splitting of surface-bound CH3OH into surface-bound CH2OH and one H adatom on Ru(0001) with C6H5C2H5 preadsorbed at an areal density of 1.3 nm⁻², 1.59 nm² cell, PhEt: ethylbenzene by harmonic transition-state theory on optB88-vdW//rev-vdW-DF2 (remark: the same calculation in rev-vdW-DF2 missed its lab check on clean surfaces' barriers) => log10 kf(200 °C) in s⁻¹ 4.6, log10 kf(300 °C) in s⁻¹ 5.9, log10 kf(400 °C) in s⁻¹ 6.8, log10 of the reverse reaction rate per site in s⁻¹ at unit coverages and 300 °C 4.6
MoI* → Mo* + I* on Mo(110) by harmonic transition-state theory on r2SCAN+rVV10//rev-vdW-DF2 (remark: the same calculation in rev-vdW-DF2 missed its lab check on barriers) => log10 kf(200 °C) in s⁻¹ 10.3, log10 kf(300 °C) in s⁻¹ 10.6, log10 kf(400 °C) in s⁻¹ 10.8, log10 of the reverse reaction rate per site in s⁻¹ at unit coverages and 300 °C 9.7
CH2CHC* + O* -> CH2CC* + OH* on Ir (211) by harmonic transition-state theory on optB88-vdW//rev-vdW-DF2 (remark: the same calculation in rev-vdW-DF2 missed its lab check on barriers) => log10 of the forward rate constant in site⁻¹ s⁻¹ at 200 °C and unit coverages -4.2, log10 of the forward rate constant in site⁻¹ s⁻¹ at 300 °C and unit coverages -1.1, log10 of the forward rate constant in site⁻¹ s⁻¹ at 400 °C and unit coverages 1.1, log10 of the reverse reaction rate per site in s⁻¹ at unit coverages and 300 °C -1.7
SiH3Br* → SiH2Br* + H* on the Si-terminated (10-11) surface of hexagonal MoSi2 by harmonic transition-state theory on RPBE//rev-vdW-DF2 (remark: the saddle is mainly another motion than the bond's breaking; further bonds break past the saddle; the reactant is unbound in this method, so this means little) => log10 kf(200 °C) in s⁻¹ 8.4, log10 kf(300 °C) in s⁻¹ 9.0, log10 kf(400 °C) in s⁻¹ 9.4